According to r²SCAN with HSE06 band edges, La_{Bi} in pentabismuth heptaoxide nitrate (Bi5O7(NO3)) (space group P21/c, #14) (Wyckoff position 4e at (0.35, 0.69, 0.91), chemical potentials fixed by the host's decomposition products) has a formation energy with Fermi level in mid gap of 0.20 eV.
At the r²SCAN with HSE06 band edges level, As_{i} in chalcopyrite zinc silicon arsenide shows a unpaired electrons (charge +1) of 0.00, a unpaired electrons (charge 0) of 1 and a unpaired electrons (charge -1) of 0.00.